First-principles data

Formula & Symmetry & System & observed & Method & Remark & Electron affinity [eV] \\
\hline
monoclinic Hf4ZrSe10 & C2/m, #12 & free-standing 2D crystal, 2 layers & - & vdW-DF-C09 & - & 5.15 \\
Na3As-type Na3Sb & - & (10-10) surface, 4.6 Å film & Na3Sb (hexagonal, P63/mmc): electron affinity = 2.5 eV (n-type) & DFT (r2SCAN) & - & 2.25 \\
monoclinic ZrSnS4 & P2/m, #10 & free-standing 2D crystal, 2 layers & - & r2SCAN+rVV10 & - & 6.37 \\
orthorhombic PbSe & Cmcm, #63 & free-standing 2D crystal, 2 layers & PbSe (Fm-3m): electron affinity = 4.2 eV & DFT (LDA) & - & 3.79 \\
rhombohedral GaBSb2 & R3m, #160 & (11-20) surface, 8.1 Å film & - & DFT-PBE & - & 4.32 \\
monoclinic Pb2SSe & P2/m, #10 & (110) surface, 7.4 Å film & - & DFT (LDA) & - & 4.36 \\
K3Na2Cl5 & Immm & (010) surface, 12.1 Å film & - & DFT (LDA) & - & 1.74 \\
rhombohedral InGaS2 & R3m, #160 & free-standing 2D crystal, 1 layer & - & DFT (LDA) & doubtful & 4.02 \\